At the MACE-MPA-0 (machine-learned potential) level, Vac_{In}⁰ (site 7 of 7) in monoclinic ordered In0.875Al0.125P0.5As0.5 in Pm (32-atom supercell, referenced to the pure elements) shows a formation energy of 2.64 eV.
At the WC level, trigonal NbS in P-3m1 shows a density of states within about 0.4 eV of the Fermi level of 0.627 states/eV per atom.
According to HSE, Vac_{P}⁰ (site 1 of 5) in monoclinic ordered Ga0.375Al0.625P0.625As0.375 in Cm (32 atoms per supercell) has a calculated widest gap near the Fermi level of 0.457 eV and a calculated gap between filled and empty levels of 0.000 eV.
According to GGA-PBEsol, a slab cut parallel to the (110) plane of CuScY (around 12 Å in thickness, indices relative to the ordered structure's axes) has a lattice constant a of 4.684 Å, a lattice constant b of 11.75 Å, a mean distance to the nearest neighbour of 2.715 Å and a height between the outermost atoms of 9.419 Å.
According to PBEsol+DMFT, Vac_{Co}⁰ in tetragonal Ga2CoMn in I4/mmm (32 atoms per supercell) has a largest lasting moment of a d shell in the paramagnet of 2.661 μB and a largest instantaneous moment of a d shell of 2.994 μB.
According to HSE, the (100) surface of Rh4Zn3Sb in I4/mmm (10.8 Å film) has a density of states within about 0.2 eV of the Fermi level of 0.327 states/eV per atom.
According to GGA-PBEsol, Ir3Ni in P4/mmm has a bulk modulus of 342 GPa.
At the HSE12s level, orthorhombic AlTaZrC in Imm2 shows a density of states within about 0.4 eV of the Fermi level of 0.274 states/eV per atom.
At the HSE level, monoclinic WCuS4 in C2/c shows a calculated band gap of 0.00 eV.
According to HISS+SOC, beta-Ta2N has a density of states within about 0.4 eV of the Fermi level of 0.275 states/eV per atom.
According to HSE, the (010) surface of InGaSe3 in Cc (11.9 Å film) has a mean distance to the nearest neighbour of 2.424 Å, a distance between the film's outermost nuclei of 10.66 Å and a shortest distance between two atoms of 2.332 Å.
At the HSE level, Vac_{Ge}⁰ in tetragonal Ba5Ge2Bi in I4/mcm (32-atom supercell, referenced to the pure elements) (remark: doubtful: it includes the strain energy of another functional's geometry) shows a formation energy of 2.14 eV.